Computed values

DFT (PBE) run on Hg3PbS4 (space group Pm-3m, #221) (remark: doubtful: it includes the strain energy of another functional's geometry) finished: ΔE_mix vs. Fm-3m PbS and Fm-3m HgS = 10.22 meV atom⁻¹